Calculated properties

Nb5WCo4 (P4/mmm) was studied in r²SCAN+SOC, where its electronic density of states near the Fermi level (within about 0.2 eV) equals 1.048 states/eV per atom.
Within HSE06, WAs2 (tungsten diarsenide) (C2/m) (biaxially strained by -1.2% in the (100) plane) is found to have an electronic density of states near the Fermi level (within about 0.2 eV) of 0.271 states/eV per atom.
Within PBEsol, Nb5W4 (I4/mmm) (-1.5% biaxial strain in the (001) plane) is found to have an electronic density of states near the Fermi level (within about 0.2 eV) of 0.725 states/eV per atom, an energy relative to the unstrained structure of 10.17 meV per atom and an avg. in-plane stress (+ = tension) of -5.894 GPa.
L10 VRh was studied in LDA, where its electronic density of states near the Fermi level (within about 0.2 eV) equals 1.087 states/eV per atom and its ⟨vF⟩ equals 4.441 10⁵ m/s.